Computed values

The band of the symmetric Si-Cl stretch of Cl bonded to Si (mixed with the symmetric Ge-Si stretch of Si bonded to two Cl and two Ge; one mode per cell) at the reacting site after the step SiCl2(g) → SiCl2* (at the two atoms of one dimer (bare Ge and bare Ge)) on otherwise H-covered Si(001)-2×1 (2.4 nm² cell) was studied in rev-vdW-DF2 (remark: not checked against measurements; the product may have lower forms), where its integrated IR absorption intensity per cell, polarised along the surface normal equals 81 km/mol.
The band of the bend of OH bonded to Si (one mode per cell) at the reacting site before the step Hf-O-H* + SiCl4 → Hf-O-SiCl3* + HCl (earlier: HfCl4 binds at O-H and loses Cl as HCl, then H2O replaces the grafted group's Cl with OH, releasing HCl (three times)) on α-cristobalite SiO2(101) slab bearing 4.9 single silanols (≡Si-OH) per square nanometer of surface (1.6 nm² per periodic cell) was studied in rev-vdW-DF2 (remark: not checked against measurements), where its integrated IR absorption intensity per cell, polarised along the surface normal equals 25 km/mol.